First-principles data

| Formula | System | Theory | Remark | Result |
|---|---|---|---|---|
| the reaction CH2CCHCHCHCHCC* → CCHCHCHCHCC* + CH2* on Al/Cu-terminated θ-CuAl2(101) | - | harmonic transition-state theory on rev-vdW-DF2 | this method missed its lab check on barriers; a much lower path may exist | base-10 logarithm of the forward reaction rate constant in s⁻¹ at 200 °C -3.2; base-10 logarithm of the forward reaction rate constant in s⁻¹ at 300 °C -0.1; base-10 logarithm of the forward reaction rate constant in s⁻¹ at 400 °C 2.1; common logarithm of the rate constant of the back reaction in s⁻¹ per site, at 300 °C and unit coverages 4.1 |
| Ir(CH2CHCH2)(CO)3* → Ir(CH2CHCH2)(CO)2* + CO* on Ir(111) precovered with 7.4 O atoms/nm² | A = 1.61 nm² | harmonic transition-state theory on optB88-vdW//rev-vdW-DF2 | the same calculation in rev-vdW-DF2 missed its lab check on clean surfaces' barriers; a ligand is bound by another atom than usual; an adsorbed state may be short-lived; may be too fast, as any rise to the separated fragments isn't counted | base-10 logarithm of the forward reaction rate constant in s⁻¹ at 200 °C 12.5; base-10 logarithm of the forward reaction rate constant in s⁻¹ at 300 °C 12.6; base-10 logarithm of the forward reaction rate constant in s⁻¹ at 400 °C 12.6 |
| the reaction HI* → H* + I* on Ru(0001) precovered with 11.8 O per nm² | 1.02 nm² cell | harmonic transition-state theory on RPBE//rev-vdW-DF2 | the saddle is mainly another motion than the bond's breaking; the reactant is unbound in this method, so this means little | base-10 logarithm of the forward reaction rate constant in s⁻¹ at 200 °C 11.1; base-10 logarithm of the forward reaction rate constant in s⁻¹ at 300 °C 11.5; base-10 logarithm of the forward reaction rate constant in s⁻¹ at 400 °C 11.7 |
| reaction Ni(Me-amd)2* → Ni(CH3NC(CH3)NCH2)(Me-amd)* + H* on Ni/Si-terminated NiSi(111) precovered with 2.6 Si per nm² | 1.54 nm² cell, Me-amd: N,N'-dimethylacetamidinate | harmonic transition-state theory on RPBE//rev-vdW-DF2 | the surface itself rearranges; the saddle has no imaginary mode on a rigid slab; DFT didn't follow the whole path; may be too fast, as any rise to the separated fragments isn't counted | base-10 logarithm of the forward reaction rate constant in s⁻¹ at 200 °C -12.2; base-10 logarithm of the forward reaction rate constant in s⁻¹ at 300 °C -7.8; base-10 logarithm of the forward reaction rate constant in s⁻¹ at 400 °C -4.6 |
| reaction Hf(cyclo[CCHCHCHCH])Cp(NH)Cl* → HfCp(NH)Cl* + cyclo[CCHCHCHCH]* on Hf/N-terminated HfN(100) | - | harmonic transition-state theory on RPBE//rev-vdW-DF2 | DFT didn't follow the whole path | base-10 logarithm of the forward reaction rate constant in s⁻¹ at 200 °C -0.9; base-10 logarithm of the forward reaction rate constant in s⁻¹ at 300 °C 1.3; base-10 logarithm of the forward reaction rate constant in s⁻¹ at 400 °C 2.9; common logarithm of the rate constant of the back reaction in s⁻¹ per site, at 300 °C and unit coverages 5.4 |
| reaction Hf(CH3)2Cp2* + H* → Hf(CH3)Cp2* + CH4* on Si-terminated HfSi(210) (axes b < c < a) | - | harmonic transition-state theory on r2SCAN+rVV10//rev-vdW-DF2 | the same calculation in rev-vdW-DF2 missed its lab check on barriers; the saddle is only one stage's, and another may be higher; DFT didn't follow the whole path | log10 of the forward rate constant in site⁻¹ s⁻¹ at 200 °C and unit coverages -3.5; log10 of the forward rate constant in site⁻¹ s⁻¹ at 300 °C and unit coverages -0.5; log10 of the forward rate constant in site⁻¹ s⁻¹ at 400 °C and unit coverages 1.5; common logarithm of the rate constant of the back reaction in s⁻¹ per site, at 300 °C and unit coverages -8.3 |
| CH3OH* decomposition to CH3O* and H* on the (211) face of rhodium carrying 1.7 acetylacetonate groups per square nanometer | 1.78 nm² cell, acac: acetylacetonate | harmonic transition-state theory on RPBE//rev-vdW-DF2 | the barrier may be too high, as the path starts above the reactants' lowest state | base-10 logarithm of the forward reaction rate constant in s⁻¹ at 200 °C 3.8; base-10 logarithm of the forward reaction rate constant in s⁻¹ at 300 °C 5.5; base-10 logarithm of the forward reaction rate constant in s⁻¹ at 400 °C 6.7; common logarithm of the rate constant of the back reaction in s⁻¹ per site, at 300 °C and unit coverages 3.0 |
| reaction Mo(CH2CHCH2)Cp(CO)2* → Mo(CH2CHCH)Cp(CO)2* + H* on Mo(110) precovered with 4.6 O per nm² | A = 1.75 nm² | harmonic transition-state theory on RPBE//rev-vdW-DF2 | may be too fast, as any rise to the separated fragments isn't counted | base-10 logarithm of the forward reaction rate constant in s⁻¹ at 200 °C 8.6; base-10 logarithm of the forward reaction rate constant in s⁻¹ at 300 °C 9.4; base-10 logarithm of the forward reaction rate constant in s⁻¹ at 400 °C 10.0 |
| the reaction SiCl2OH* → SiClOH* + Cl* on Si-terminated Mo5Si3(110) | - | harmonic transition-state theory on rev-vdW-DF2 | this method missed its lab check on barriers | base-10 logarithm of the forward reaction rate constant in s⁻¹ at 200 °C 7.7; base-10 logarithm of the forward reaction rate constant in s⁻¹ at 300 °C 8.7; base-10 logarithm of the forward reaction rate constant in s⁻¹ at 400 °C 9.4; common logarithm of the rate constant of the back reaction in s⁻¹ per site, at 300 °C and unit coverages 3.9 |
| the reaction CH2CCHCCH* → CH2CCHCC* + H* on Al-terminated NiAl(100) | - | harmonic transition-state theory on optB88-vdW//rev-vdW-DF2 | the same calculation in rev-vdW-DF2 missed its lab check on barriers | base-10 logarithm of the forward reaction rate constant in s⁻¹ at 200 °C 0.7; base-10 logarithm of the forward reaction rate constant in s⁻¹ at 300 °C 3.0; base-10 logarithm of the forward reaction rate constant in s⁻¹ at 400 °C 4.5; common logarithm of the rate constant of the back reaction in s⁻¹ per site, at 300 °C and unit coverages 5.3; log10 of the fraction of gas-phase collisions with the surface that lead to reaction at 300 °C 0.0 |
| reaction Ru(C6H6)(chd)* → Ru(cyclo[CH2CHCHCHCHCH])(C6H6)* + H* on Al/Ru-terminated RuAl(110) | chd: 1,3-cyclohexadiene | harmonic transition-state theory on optB88-vdW//rev-vdW-DF2 | the same calculation in rev-vdW-DF2 missed its lab check on barriers; the barrier may be too low, as DFT didn't follow the whole path | base-10 logarithm of the forward reaction rate constant in s⁻¹ at 200 °C 7.8; base-10 logarithm of the forward reaction rate constant in s⁻¹ at 300 °C 8.7; base-10 logarithm of the forward reaction rate constant in s⁻¹ at 400 °C 9.2; log10 of the fraction of gas-phase collisions with the surface that lead to reaction at 300 °C -0.1 |
| Cl loss from SiH3Cl* to give SiH3* and Cl* on the Si-terminated (112) facet of tetragonal-phase MoSi2 already carrying 5.6 I adatoms per nm² | A = 1.24 nm² | harmonic transition-state theory on RPBE//rev-vdW-DF2 | the surface itself rearranges; the barrier may be too high, as the path starts above the reactants' lowest state; the layer rearranges into a higher form than its reference, and a lower one may exist; the search may have missed a lower arrangement of the layer | base-10 logarithm of the forward reaction rate constant in s⁻¹ at 200 °C -16.5; base-10 logarithm of the forward reaction rate constant in s⁻¹ at 300 °C -11.7; base-10 logarithm of the forward reaction rate constant in s⁻¹ at 400 °C -8.3; common logarithm of the rate constant of the back reaction in s⁻¹ per site, at 300 °C and unit coverages 3.5 |
| the reaction Ni(Cp)* → Ni(cyclo[CCHCHCHCH])* + H* on Al-terminated Ni2Al3(10-11) | - | harmonic transition-state theory on r2SCAN+rVV10//rev-vdW-DF2 | the same calculation in rev-vdW-DF2 missed its lab check on barriers | base-10 logarithm of the forward reaction rate constant in s⁻¹ at 200 °C -3.9; base-10 logarithm of the forward reaction rate constant in s⁻¹ at 300 °C -1.0; base-10 logarithm of the forward reaction rate constant in s⁻¹ at 400 °C 1.0; common logarithm of the rate constant of the back reaction in s⁻¹ per site, at 300 °C and unit coverages 0.9 |
| CH3N(CH2)CHCH* → CH3N(CH)CHCH* + H* on Co/Si-terminated CoSi2(110) | - | harmonic transition-state theory on rev-vdW-DF2 | this method missed its lab check on barriers | base-10 logarithm of the forward reaction rate constant in s⁻¹ at 200 °C 9.3; base-10 logarithm of the forward reaction rate constant in s⁻¹ at 300 °C 10.2; base-10 logarithm of the forward reaction rate constant in s⁻¹ at 400 °C 10.8; common logarithm of the rate constant of the back reaction in s⁻¹ per site, at 300 °C and unit coverages 8.9 |
| surface step Mo(CH3NCH2)* → Mo* + CH3NCH2* on the Si-terminated (110) facet of Mo3Si at 17.7 Si/nm² precoverage | A = 1.35 nm² | harmonic transition-state theory on optB88-vdW//rev-vdW-DF2 | the same calculation in rev-vdW-DF2 missed its lab check on clean surfaces' barriers; the surface itself rearranges; the barrier may be too high, as the path starts above the reactants' lowest state; the search may have missed a lower arrangement of the layer; only an estimate, as no saddle converged | base-10 logarithm of the forward reaction rate constant in s⁻¹ at 200 °C -3.2; base-10 logarithm of the forward reaction rate constant in s⁻¹ at 300 °C -0.2; base-10 logarithm of the forward reaction rate constant in s⁻¹ at 400 °C 1.9 |
| SiH3N(CH3)2* → N(CH3)2* + SiH3* on TaSi2(10-12) with Si termination and a CH3O precoverage of 7.9 per nm² | A = 1.53 nm² | harmonic transition-state theory on optB88-vdW//rev-vdW-DF2 | the same calculation in rev-vdW-DF2 missed its lab check on clean surfaces' barriers; the surface itself rearranges; the layer rearranges into a lower form than its reference; an adsorbed state may be short-lived; it may split as it lands; the layer has a lower arrangement that the search missed; counts from the reactant's rearranged layer; the top may be too high, as its layer is in a higher form than the reactant's; the search may have missed a lower arrangement of the layer; may include a further rebuilding of the surface; only an estimate, as no saddle converged; may be too fast, as any rise to the separated fragments isn't counted | base-10 logarithm of the forward reaction rate constant in s⁻¹ at 200 °C -7.6; base-10 logarithm of the forward reaction rate constant in s⁻¹ at 300 °C -4.7; base-10 logarithm of the forward reaction rate constant in s⁻¹ at 400 °C -2.6 |